Simulation summary

When a 2D slab of In₃GaTe₂SeS is calculated with GGA-PBEsol (remark: doubtful: it includes the strain energy of another functional's geometry), the alloy formation energy referenced to the corresponding In₄Te₂SeS and Ga₄Te₂SeS sheets is 5.787 meV atom⁻¹.
We ran GGA-PBEsol on a 2D slab of In₂Ga₂Te₂SeS (remark: doubtful: it includes the strain energy of another functional's geometry) and found that its alloy formation energy referenced to the corresponding In₄Te₂SeS and Ga₄Te₂SeS sheets is 7.313 meV atom⁻¹.